Computed values

We ran r²SCAN+SOC on Sc5SnBi4 in I4/m (remark: doubtful: it includes the strain energy of another functional's geometry) and found that its formation energy is -0.77 eV atom⁻¹. We ran DFT (r2SCAN) on ordered TaTi$_3$Si$_{2.5}$Ge$_{1.5}$ in No. 6 and found that its a-axis lattice constant is 8.746 Å, its lattice constant b is 3.609 Å and its c-axis lattice parameter is 8.772 Å. We ran DFT (PBEsol) on ordered CdS$_{0.2}$Te$_{0.6}$Se$_{0.2}$ in No. 8 and found that its D(E) averaged from about 0.4 eV below to about 0.4 eV above E$_F$ is 0.283 states/eV per atom. We ran hybrid DFT (HSE06) on the (010) surface of Ag2SiTe3 in Imm2 (6.5 Å film) and found that its calculated VBM–CBM gap is 0.31 eV. We ran DFT (PBEsol) on a neutral Ni vacancy in HfNi4Au in F-43m (24-atom cell) and found that its D(E) averaged from about 0.4 eV below to about 0.4 eV above E$_F$ is 0.846 states/eV per atom. We ran r²SCAN+SOC on AlZn$_2$PtY$_4$(11$\bar{2}$0) in No. 166 (slab thickness = 12.4 Å) (remark: doubtful: it includes the strain energy of another functional's geometry) and found that its surface formation energy is 1.13 J/m^2. We ran PET-OMat-S (machine-learned potential) on the (10-10) surface of SmAgPb in P63mc (8.5 Å film) and found that its surface formation energy is 0.98 J/m^2. When Nb$_2$HfGe(0 0 1) in No. 63 (slab thickness = 6.1 Å) is calculated with hybrid DFT (HSE06), the D(E) averaged from about 0.2 eV below to about 0.2 eV above E$_F$ is 0.792 states/eV per atom. We ran DFT (PBEsol) on neutral antisite Sr on the Al sublattice in strontium thioaluminate in No. 66 (28-atom supercell, referenced to the pure elements) and found that its ΔE$_f$ is 1.08 eV. We ran HLE17 on In incorporated on the Mo sublattice (site 1 of 3) in Mo$_5$V$_3$N$_8$ in No. 187 (In doping level: 6.67%) and found that its D(E) averaged from about 0.4 eV below to about 0.4 eV above E$_F$ is 0.492 states/eV per atom. When Ir incorporated on the Sn sublattice in distrontium stannate in No. 64 (1 out of 4) is calculated with DFT (r2SCAN), the total magnetization of the cell is 1 Bohr magnetons and the largest on-site spin moment is 0.549 Bohr magnetons. When neutral antisite P on the Al sublattice (site 3 of 5) in Al$_5$GaInP$_7$ in No. 160 (42-atom supercell, referenced to the pure elements) is calculated with SevenNet-0 (machine-learned potential), the ΔE$_f$ is 1.89 eV. When Zn$_2$Ba$_2$PAsO(0 1 0) in No. 8 (slab thickness = 10.1 Å) is calculated with GAM, the electron affinity (EA) is 2.76 eV. We ran r²SCAN+D3(BJ) on In incorporated on the Ge sublattice (3-fold site) in ordered HfGe$_{1.5}$Si$_{0.5}$N$_4$ in No. 8 (1 out of 6) and found that its total magnetization of the cell is 0.935 Bohr magnetons and its largest on-site spin moment is 0.129 Bohr magnetons. When CrZrVHfN$_4$ in No. 25 is calculated with DFT (PBEsol), the atomic volume is 10.2 A^3/atom. We ran PET-MAD-S 1.6 (machine-learned potential) on ordered Cs$_{1.5}$K$_{0.25}$Na$_{0.25}$S in No. 121 and found that its highest phonon frequency at q = 0 for the cell used in the calculation is 179.1 cm⁻¹. We ran DFT (PBEsol) on Br incorporated on the P sublattice (next to 3 Hf and 3 Zr) in ordered Hf$_{0.25}$Zr$_{0.75}$Sb$_{0.5}$P$_{0.5}$ in No. 156 (1 out of 8) and found that its substitution energy E$_{sub}$ is 2.56 eV. We ran DFT (r2SCAN) on Fe incorporated on the Mn sublattice in MnCoO$_3$ in No. 148 (1 out of 8) and found that its total magnetization of the cell is 1 Bohr magnetons. When Ta3Nb2C5 in Immm is calculated with r²SCAN+rVV10, the formation energy is -0.74 eV atom⁻¹. In the lab, GeSe2 (amorphous) shows an optical gap of 2.24 eV (298 K, approximate). We ran rVV10 on germanium(IV) selenide in No. 12 and found that its calculated max. energy gap near E$_F$ is 0.414 eV and its calculated highest occupied to lowest unoccupied eigenvalue gap is 0.414 eV. We ran DFT (r2SCAN) on La2Ir4ZnGe3 in P-4m2 and found that its D(E) averaged from about 0.4 eV below to about 0.4 eV above E$_F$ is 0.512 states/eV per atom. We ran DFT (r2SCAN) on Ga incorporated on the Al sublattice (site 3 of 3) in Al$_8$CoLa$_2$ in No. 65 (1 out of 24) and found that its substitution energy E$_{sub}$ is -0.01 eV. When Mo$_4$WNb(0 1 0) in No. 35 (slab thickness = 11.2 Å) is calculated with hybrid DFT (HSE06), the D(E) averaged from about 0.2 eV below to about 0.2 eV above E$_F$ is 0.532 states/eV per atom. When a sheet of YbOBr in P4/nmm (1 layer) is calculated with optB86b-vdW (remark: 4f levels left out), the ionization energy is 7.31 eV. When a neutral missing In atom in ordered In$_{0.25}$Ga$_{0.75}$As$_{0.75}$Sb$_{0.25}$ in No. 160 (32-atom supercell, referenced to the pure elements) is calculated with SevenNet-l3i5 (machine-learned potential), the ΔE$_f$ is 0.46 eV. When GaZn$_4$Ti$_5$ in No. 123 is calculated with DFT (PBEsol), the atomic volume is 14.9 A^3/atom. We ran DFT (PBEsol) on Ni incorporated on the Co sublattice (site 3 of 3) in PdCo$_3$Fe$_2$ in No. 156 (Ni doping level: 8.33%) and found that its total magnetization of the cell is 39.53 Bohr magnetons and its largest on-site spin moment is 2.591 Bohr magnetons. We ran DFT (PBEsol) on the (010) surface of Sc3GaN4 in C2/m (7.8 Å film) and found that its ionization energy is 3.61 eV. We ran hybrid DFT (HSE06) on the (110) surface of Ba2PoMnO6 in Fm-3m (5.8 Å film) (remark: not the ground state) and found that its ionization energy is 5.92 eV. We ran DFT (r2SCAN) on Zn incorporated on the Li sublattice in Ca$_2$LiNTe in No. 123 (1 out of 6) and found that its a-axis lattice constant is 4.911 Å, its c-axis lattice parameter is 4.220 Å, its average nearest-neighbor distance at the 2-coordinate dopant site is 1.941 Å and its atomic volume change ΔΩ/Ω$_0$ is -0.230 %. When PbCs$_2$GeSb$_2$ in No. 8 is calculated with PET-MAD-S 1.6+D3(BJ) (machine-learned potential), the Voigt–Reuss–Hill shear modulus is 13.49 GPa, the Young's modulus (Voigt–Reuss–Hill average) is 33.70 GPa, the highest phonon frequency at q = 0 for the cell used in the calculation is 181.3 cm⁻¹, the mixing energy relative to CsGeSb and CsPbSb in the P63mc structure is 15.66 meV/atom, the Poisson's ratio ν$_H$ in the Hill approximation is 0.249 and the polycrystalline P-wave velocity is 2.692 km/s. When Mg incorporated on the Cu sublattice in Fe$_2$Cu$_2$Ba$_3$O$_5$Se$_2$ in No. 69 (1 out of 4) is calculated with PBEsol+DMFT (remark: not the ground state), the maximum dynamically screened moment of a d shell in the paramagnetic state is 4.659 Bohr magnetons and the largest unscreened (instantaneous) d-shell local moment is 4.690 Bohr magnetons.